DFT results

Compound & Case & Theory & Remark & Result \\
\hline
elementary step MoO$_2$I$_2$* + B* → MoO$_2$I* + BI* on Mo(321) & - & RPBE//rev-vdW-DF2 & this method puts whole depositions too far uphill & Δ$_r$E for separately adsorbed species 1.19 eV \\
clean Ru(0001) & reaction [CHO2]* + Ru(tmm)(CO)3 → [CHO2]Ru(tmm)(CO)2* + CO (Ru(tmm)(CO)3 = tricarbonyl(trimethylenemethane)ruthenium) at a full inhibitor layer of HCOOH (bound by HCOOH → CHO2* + ½ H2; 7.6 per nm²), 1.57 nm² cell & r²SCAN+rVV10 & not checked against measurements & reaction energy with the products still adsorbed, referenced to the separated reactants 1.17 eV; reaction energy from the separated reactants to the separated products 1.38 eV \\